Computed values

## Na3BiSe4 [No. 65]
PET-OMAD-S (machine-learned potential) results
heat of formation: -0.6 eV/atom